formula & space group & method & remark & enthalpy of mixing ΔH_mix from the Pnma end members BiSI and BiSeI [meV per atom] \\
\hline
Bi4Se3SI4 & Pm & PET-MAD-S 1.6 (machine-learned potential) & doubtful: the cell and its end members may not have kept one structure & 1.863 \\